Simulation summary

PBEsol run on hexagonal Gd2O3 [P-3m1, #164] finished: volumetric mass density = 8.677 g/cm^3, mean NN distance = 2.299 Å, lattice parameter a = 3.705 Å, c = 5.835 Å, smallest separation between any gadolinium atom and another atom = 2.229 Å [measured: Gd2O3 (Ia-3): density = 7.4 g/cm³ (298 K)]
HSE06+D3 run on C8H10INO [P-1, #2] finished: volumetric mass density = 1.977 g/cm^3, mean NN distance = 1.184 Å, lattice parameter a = 5.094 Å, unit-cell edge length b = 9.293 Å, c = 9.974 Å, mean distance between the iodine site and the 2 closest atoms = 2.529 Å
r2SCAN run on SrCd2N2 [P-3m1, #164] finished: volumetric mass density = 6.786 g/cm^3, mean NN distance = 2.405 Å, lattice parameter a = 3.807 Å, c = 6.639 Å, mean distance between the cadmium site and the 4 closest atoms = 2.403 Å
r2SCAN run on Hf5Ni3 [P4/mmm] finished: volumetric mass density = 12.87 g/cm^3, mean NN distance = 2.742 Å, lattice parameter a = 3.157 Å, c = 13.83 Å, mean distance between the nickel site and the 8 closest atoms = 2.751 Å
r2SCAN run on AuAgSn4 [C2/m, #12] finished: volumetric mass density = 8.831 g/cm^3, mean NN distance = 2.763 Å, lattice parameter a = 7.266 Å, unit-cell edge length b = 5.548 Å, c = 7.273 Å, β angle of the conventional unit cell = 90.22 deg
PBEsol run on Na5CoSeO2 [P4/mmm] finished: volumetric mass density = 2.747 g/cm^3, mean NN distance = 2.208 Å, lattice parameter a = 4.640 Å, c = 7.997 Å, mean distance between the sodium site and the 2 closest atoms = 2.318 Å
PBEsol run on Ba2IrNiCd4 [Amm2, #38] finished: volumetric mass density = 8.319 g/cm^3, mean NN distance = 2.810 Å, lattice parameter a = 8.029 Å, unit-cell edge length b = 4.401 Å, c = 11.02 Å, mean distance between the nickel site and the 6 closest atoms = 2.726 Å
r2SCAN run on Cd4Te3Se [P-43m, #215], -0.8% biaxial strain in the (001) plane finished: volumetric mass density = 5.661 g/cm^3, mean NN distance = 2.741 Å, d_min(Se–first shell) = 2.691 Å, maximum distance from Se to its first-shell neighbors = 2.691 Å, lattice strain perpendicular to the (001) planes = 1.091 %
r2SCAN run on Ta6AlGa [P-4m2, #115] finished: volumetric mass density = 14.18 g/cm^3, mean NN distance = 2.657 Å, lattice parameter a = 5.173 Å, c = 10.35 Å, average distance from the Ta site to its first coordination shell = 3.001 Å
PBEsol run on Gd2Cu2S5 [P42/m] finished: volumetric mass density = 5.638 g/cm^3, mean NN distance = 2.433 Å, lattice parameter a = 7.439 Å, c = 6.406 Å, mean distance between the gadolinium site and the 8 closest atoms = 2.853 Å
r2SCAN run on Pb2MgZnS4 [Pmmm, #47] finished: volumetric mass density = 5.870 g/cm^3, mean NN distance = 2.808 Å, lattice parameter a = 3.989 Å, unit-cell edge length b = 5.620 Å, c = 7.978 Å, mean distance between the sulfur site and the 6 closest atoms = 2.817 Å
r2SCAN run on IrNi3Si2 [P-6m2] finished: volumetric mass density = 10.02 g/cm^3, mean NN distance = 2.336 Å, lattice parameter a = 3.988 Å, c = 5.108 Å, mean distance between the iridium site and the 11 closest atoms = 2.549 Å
PBEsol run on YTi4Mn5 [P4/mmm, #123] finished: volumetric mass density = 6.579 g/cm^3, mean NN distance = 2.589 Å, lattice parameter a = 3.014 Å, c = 15.42 Å, average distance from the Ti site to its first coordination shell = 2.679 Å
r2SCAN+rVV10 run on In4Al2N5Sb [P3m1, #156] finished: volumetric mass density = 6.035 g/cm^3, mean NN distance = 2.084 Å, lattice parameter a = 3.325 Å, c = 20.25 Å, average distance from the Sb site to its first coordination shell = 2.868 Å
PBEsol run on Ce2MnIr4As3 [P-4m2, #115] (remark: not the ground state) finished: volumetric mass density = 12.72 g/cm^3, mean NN distance = 2.570 Å, lattice parameter a = 4.105 Å, c = 10.29 Å, mean distance between the cerium site and the 16 closest atoms = 3.215 Å
PBEsol run on CsLaZnF6 [P312] finished: volumetric mass density = 3.932 g/cm^3, mean NN distance = 2.188 Å, lattice parameter a = 5.922 Å, c = 6.273 Å, mean distance between the lanthanum site and the 6 closest atoms = 2.321 Å
PBEsol run on BeZnTe2 [Pm, #6], Pm order with 50% unlike pairs finished: volumetric mass density = 5.520 g/cm^3, mean NN distance = 2.486 Å, lattice parameter a = 6.771 Å, unit-cell edge length b = 8.234 Å, c = 7.115 Å, β angle of the conventional unit cell = 90.00 deg
r2SCAN run on Mn2FeCoNi2 [P3m1, #156] finished: volumetric mass density = 7.917 g/cm^3, mean NN distance = 2.460 Å, lattice parameter a = 4.030 Å, c = 5.100 Å, mean distance between the cobalt site and the 14 closest atoms = 2.659 Å
PBEsol run on ZrCo2Al [P4/mmm, #123], P4/mmm order with 67% unlike pairs finished: volumetric mass density = 7.268 g/cm^3, mean NN distance = 2.598 Å
HSE06 run on Ca2RuBiO6 [Fm-3m, #225] finished: volumetric mass density = 5.666 g/cm^3, mean NN distance = 2.154 Å, lattice parameter a = 8.291 Å, mean distance between the calcium site and the 12 closest atoms = 2.935 Å
r2SCAN run on InGaAlSb3 [P3m1, #156] finished: volumetric mass density = 5.120 g/cm^3, mean NN distance = 2.691 Å, lattice parameter a = 4.449 Å, c = 10.91 Å, mean distance between the antimony site and the 4 closest atoms = 2.727 Å
r2SCAN+rVV10 run on MgSn2Cl6 [C2/m, #12] finished: volumetric mass density = 3.322 g/cm^3, mean NN distance = 2.576 Å, lattice parameter a = 15.97 Å, unit-cell edge length b = 3.883 Å, c = 7.650 Å, β angle of the conventional unit cell = 90.92 deg
r2SCAN run on VSi2 [Fm-3m, #225] finished: volumetric mass density = 3.708 g/cm^3, mean NN distance = 2.497 Å, lattice parameter a = 5.768 Å, smallest separation between any vanadium atom and another atom = 2.497 Å [measured: VSi2 (P6222): density = 4.627 g/cm³ (X-ray)]
HSE06 run on HgGa2SSe3 [P1, #1] finished: volumetric mass density = 5.665 g/cm^3, mean NN distance = 2.392 Å, lattice parameter a = 5.745 Å, unit-cell edge length b = 5.787 Å, c = 6.713 Å, mean distance between the mercury site and the 4 closest atoms = 2.644 Å
rVV10 run on CrGeO3 [Pmma, #51], spins alternating (100) planes finished: volumetric mass density = 4.582 g/cm^3, mean NN distance = 1.855 Å
r2SCAN run on Ca3GeO5 [I4/mcm, #140] finished: volumetric mass density = 3.924 g/cm^3, mean NN distance = 2.040 Å, lattice parameter a = 6.487 Å, c = 10.97 Å [measured: Ca3GeO5 (triclinic, P-1): density = 3.55 g/cm³]
r2SCAN run on La12Pb3Al [P4/mmm] finished: volumetric mass density = 7.424 g/cm^3, mean NN distance = 3.555 Å, lattice parameter a = 5.055 Å, c = 20.27 Å, mean distance between the lead site and the 12 closest atoms = 3.590 Å
r2SCAN run on AgGa2S3Br [Cm, #8] finished: volumetric mass density = 4.206 g/cm^3, mean NN distance = 2.308 Å, lattice parameter a = 12.63 Å, unit-cell edge length b = 3.698 Å, c = 7.251 Å, β angle of the conventional unit cell = 99.10 deg
PBEsol run on CoPdB2 [Pmc21, #26] finished: volumetric mass density = 8.687 g/cm^3, mean NN distance = 1.951 Å, lattice parameter a = 3.021 Å, unit-cell edge length b = 4.200 Å, c = 5.635 Å, mean distance between the palladium site and the 7 closest atoms = 2.276 Å
rev-vdW-DF2 run on ZrMo2O8 [P-3m1], at 6 GPa finished: volumetric mass density = 4.918 g/cm^3, mean NN distance = 1.792 Å, d_min(Mo–first shell) = 1.726 Å, maximum distance from Mo to its first-shell neighbors = 1.791 Å, relative volume change = -22.24 % [measured: ZrMo2O8 (phase not stated) at ambient pressure: density = 3.9 g/cm³]
r2SCAN run on Al2GaP3 [Immm] finished: volumetric mass density = 3.673 g/cm^3, mean NN distance = 2.519 Å, lattice parameter a = 3.592 Å, unit-cell edge length b = 5.055 Å, c = 10.79 Å, mean distance between the aluminum site and the 6 closest atoms = 2.525 Å
r2SCAN run on Sc4Al3Ge [Pmm2, #25] finished: volumetric mass density = 3.373 g/cm^3, mean NN distance = 2.725 Å, lattice parameter a = 3.949 Å, unit-cell edge length b = 3.981 Å, c = 10.44 Å, mean distance between the aluminum site and the 9 closest atoms = 2.859 Å